First-principles data

When substitutional Ni on the Au site at the 1/2⟨110⟩ 60° dislocation in Au in Fm3̄m (Burgers vector 1/2⟨110⟩, line along ⟨110⟩, glide plane (111), one defect per 8.7 Å of line) is calculated with PBEsol (remark: the same calculation in r2SCAN missed its lab check in other metals), the defect–dislocation interaction energy, with attraction counted as positive is 0.13 eV.
When Mg on Ga's site at the Sb core of the 30° Shockley partial in GaSb in F-43m (Burgers vector 1/6⟨112⟩, line along ⟨110⟩, glide plane (111), core structure: glide set, with its core atoms paired along the line, one defect per 17.3 Å of line) is calculated with dielectric-dependent r2SCAN hybrid on r2SCAN geometries (remark: the same calculation in r2SCAN missed its lab check in Si; includes the potential of a charged line, which depends on the cell; an electronic state is unsure), the defect–dislocation interaction energy at defect charge q = -1, with attraction counted as positive is 0.48 eV.